Computed values

r2SCAN with HSE06 band edges run on NiSi2 on CdSe(10-10) (remark: this method failed a lab check: a barrier's change between two contacts on one III–V crystal; this method failed a lab check: a barrier's change between two nitrides or other such compounds on Si or Ge) finished: barrier height ΦBn = 0.15 eV, barrier height ΦBp = 1.27 eV
r2SCAN+rVV10 run on ScAl₃(100)/Mn₃Ga(001) interface finished: work of separation per unit area = 3.60 J/m2, shortest distance across the interface = 2.55 Å, CPD = 0.27 eV
r2SCAN+rVV10 with HSE06 band edges run on bilayer with ZrSe₂ on top of SnS₂ finished: conduction band lineup (top layer measured from the bottom layer) = -0.003 eV
r2SCAN+rVV10 with HSE06 band edges run on bilayer with In2Se3-oct on top of GaTe (remark: this method failed a lab check: barrier for holes) finished: valence band lineup (bottom layer measured from the top layer) = 0.908 eV
r2SCAN with HSE06 band edges run on GaN(0001)–VPd₂ interface (remark: this method failed its lab check) finished: barrier height ΦBn = 1.09 eV, barrier height ΦBp = 2.06 eV
DFT (r2SCAN) run on diamond(100)–ZrN interface finished: energy per unit interface area = 4.05 J/m2
r2SCAN+rVV10 with HSE06 band edges run on baddeleyite-structured HfO₂(001) covered by Ag(111) finished: barrier height ΦBn = 1.62 eV
r2SCAN with HSE06 band edges run on VIr on AlN(000-1) (remark: this method failed its lab check) finished: barrier height ΦBn = 1.96 eV, barrier height ΦBp = 3.64 eV
r2SCAN+rVV10 with HSE06 band edges run on BaZnO₂(011̄2)/Ba₃In₂O₆(001) heterostructure finished: valence band lineup (film measured from the substrate) = 0.31 eV, conduction band lineup (film measured from the substrate) = 2.17 eV
r2SCAN+rVV10 run on Tc(0001)/Co₂FeAl(111) interface finished: work of separation per unit area = 4.61 J/m2, shortest distance across the interface = 2.40 Å, CPD = 0.92 eV
r2SCAN+rVV10 run on P63/mmc K3Sb(0001) on C2/m Ga4GeO8(20-1) finished: work of separation per unit area = 0.54 J/m2, shortest distance across the interface = 2.57 Å, interface dipole = -2.94 eV
r2SCAN+rVV10 run on I-42d CaGeN2(110) on Pnma BiF3(101) finished: work of separation per unit area = 1.56 J/m2, shortest distance across the interface = 1.95 Å, interface dipole = -1.10 eV